First-principles data

1. Sc5Pt4Sn [P4/mmm, No. 123], [100] axis strained uniaxially by +1.6%: MVS density of states within about 0.2 eV of the Fermi energy 0.601 states/eV per atom
2. Pt [R-3m, No. 166], (0001) in-plane biaxial strain of -2%: PET-MAD-S 1.6 (machine-learned potential) energy relative to the unstrained structure 12.49 meV per atom, average in-plane stress (tensile positive) -7.192 GPa